Computed values

Task: estimate the r2SCAN+rVV10 result for CsKAuP [P2_1/m].
Answer: calculated Eg^dir 0.98 eV and calculated band-gap energy (incl. SOC) 0.91 eV